Within r²SCAN, monoclinic Bi$_3$Ca$_3$As$_2$PS$_3$ in Cm is found to have a Hill-averaged shear modulus G$_H$ of 34.27 GPa, a polycrystalline Young's modulus (Hill) of 84.87 GPa, a ν$_{VRH}$ of 0.238, a polycrystalline P-wave velocity of 4.241 km s⁻¹, a transverse acoustic velocity v$_T$ in polycrystalline form of 2.486 km s⁻¹ and a θ$_D$ from the mean sound velocity of 278.6 K.
The (110) surface of Zr3TaSi2 in Fmm2 (4.5 Å film) was studied in PBEsol, where its specific surface energy equals 2.23 J m⁻².
the monoclinic AgLaCaSe$_3$ (010) surface in P2$_1$/m (8.3 Å slab) was studied in HSE06, where its calculated E$_{gap}$ equals 2.97 eV.
Within r²SCAN, the orthorhombic VCuK$_2$S$_4$ (100) surface in Fddd (5.3 Å slab) is found to have an ionization potential (IP) of 3.93 eV.